Simulation summary

Within HSE06, a complex of a Sn atom occupying a Hf lattice site and a W atom occupying a Hf lattice site in m-HfO₂ (charge +1, spin 1/2, about C1 symmetry, nucleus: Sn with 6 O at 2.02 to 2.17 Å, part of the defect, 3.65 Å from the atom with the most spin) is found to have a Voronoi atomic spin population ρ of 0.002 electrons, an atomic s spin population ρs (PAW sphere) of 0.002 electrons and a Np↑ − Np↓ in the atom's PAW sphere of 0.001 electrons.

The reaction O-Cu(acac)* + HCOOH → O-Cu(O2CH)* + Hacac (co-reactant's ligand exchange; following O-H* + Cu(acac)2 → O-Cu(acac)* + Hacac; the grafted Cu is bonded to one O of the surface) on low-cristobalite SiO₂(101) with 4.9 single silanol groups per square nanometre (periodic surface cell, 1.63 nm²) was studied in transition-state theory on rev-vdW-DF2//r2SCAN+rVV10 (remark: r2SCAN+rVV10 missed its lab check on barriers; a higher saddle may lie on the way; the products lie above the transition state), where its log10 of the rate constant in s⁻¹ from the adsorbed state at 100 °C equals -0.6, its log10 of the rate constant in s⁻¹ from the adsorbed state at 200 °C equals 2.3, its log10 of the rate constant in s⁻¹ from the adsorbed state at 300 °C equals 4.2 and its log10 of the rate constant in s⁻¹ from the adsorbed state at 400 °C equals 5.6.